Crystal	Symmetry	Method	Result
BaIrO3	Cmcm	DFT-r2SCAN	NN Ir–O separation 2.00 angstrom; NN Ba–O separation 2.68 angstrom
Ni2Pt2Cu	Immm, no. 71	DFT-r2SCAN	minimum Ni–Ni interatomic distance 2.48 angstrom; NN Pt–Cu separation 2.51 angstrom
La2Au3	R-3m	DFT-r2SCAN	minimum Au–Au interatomic distance 2.73 angstrom; NN La–Au separation 3.20 angstrom
Y3Ag3HfTe8	R-3m, no. 166	r2SCAN+rVV10	NN Hf–Te separation 2.93 angstrom; NN Ag–Te separation 3.02 angstrom; NN Y–Te separation 3.07 angstrom
Ni3Pt4Ga	I4/mmm, no. 139	DFT-r2SCAN	NN Ni–Pt separation 2.61 angstrom; NN Pt–Ga separation 2.65 angstrom
CeCmCl5	P21/m, no. 11	r2SCAN+U	dNN(Cm–Cl) 2.79 angstrom; NN Ce–Cl separation 2.88 angstrom
RbHgAsCl6	P312, no. 149	r2SCAN+rVV10	NN As–Cl separation 2.51 angstrom; NN Hg–Cl separation 2.67 angstrom; NN Rb–Cl separation 3.23 angstrom
K2MnHf2Te6	C2/m, no. 12	r2SCAN+rVV10	NN Hf–Te separation 2.89 angstrom; NN Mn–Te separation 2.91 angstrom; NN K–Te separation 3.46 angstrom
Au2InTe4	I41/amd, no. 141	r2SCAN+rVV10	NN Au–Te separation 2.70 angstrom; NN In–Te separation 2.86 angstrom
Fr2Np2O7	C2/m	r2SCAN+U	NN Np–O separation 1.82 angstrom; NN Fr–O separation 3.01 angstrom
Hf6WZn5	Cmmm, no. 65	DFT-r2SCAN	NN Hf–Zn separation 2.80 angstrom; NN Hf–W separation 2.83 angstrom
C14H14N4O6	P-1, no. 2	r2SCAN+rVV10	NN H–N separation 1.02 angstrom; NN C–H separation 1.08 angstrom; NN C–O separation 1.24 angstrom; minimum C–C interatomic distance 1.38 angstrom